Calculated properties

Task: estimate the HSE06-D3(BJ)//r2SCAN+rVV10 result for the etch step (*O)Si(OH)3 + HF(g) → *OH + SiF(OH)3(g) (HF breaking the last Si-O back bond; once the site has reacted with 2 H2O) on α-cristobalite SiO₂(101) surface with 4.9 single silanols/nm² (1.63 nm² slab model).
Answer: calculated electronic gap of the starting thin slab model, counting surface states 7.71 eV, E_HOMO (slab, before reaction, vs. vacuum) -9.18 eV, energy of the lowest unoccupied state of the initial slab, referenced to vacuum -1.47 eV, calculated Eg of the thin slab at the TS, surface states included 7.51 eV, calculated band gap Eg of the thin slab after reaction (surface states included, any gas-phase product removed) 7.45 eV and highest occupied eigenvalue of the reacted slab, referenced to the vacuum level, with no gas-phase products present -8.79 eV

Task: estimate the HSE06-D3(BJ)//r2SCAN+rVV10 result for the etch step (*N)3Si(NH2) + HF(g) + NH3(g) → (*N)3SiF + NH3(g) + NH3(g) (HF replacing NH2, with NH3 as the proton's relay) on amorphous Si3N4 with 4.3 NH2 and 4.3 NH per nm² (at the Si that starts bonded to N at 1.72, N at 1.75, N at 1.77 and N at 1.77 Å, whose 1.72 Å bond breaks, 1.16 nm² cell) (remark: one patch of a glass that a learned potential made; one site of one small amorphous model; the surface is metastable, as it has a lower form).
Answer: calculated electronic gap of the starting thin slab model, counting surface states 4.34 eV, E_HOMO (slab, before reaction, vs. vacuum) -5.17 eV and energy of the lowest unoccupied state of the initial slab, referenced to vacuum -0.83 eV

Task: estimate the HSE06-D3(BJ)//r2SCAN+rVV10 result for the etch step (*Si)2(*SiH)SiF + HF(g) → (*Si)2SiF2 + *SiH2 (HF breaking the Si-Si dimer bond; biaxially strained by +2%) on Si(100)(2×1) with two H atoms per dimer (one on each Si) (1.23 nm² slab model) (remark: its k-points omit Γ, so the gap may be too wide).
Answer: calculated electronic gap of the starting thin slab model, counting surface states 2.05 eV, E_HOMO (slab, before reaction, vs. vacuum) -5.87 eV, energy of the lowest unoccupied state of the initial slab, referenced to vacuum -3.83 eV, calculated Eg of the thin slab at the TS, surface states included 2.08 eV and calculated energy gap Eg of the thin slab with its surface states after reaction, before product desorption 2.11 eV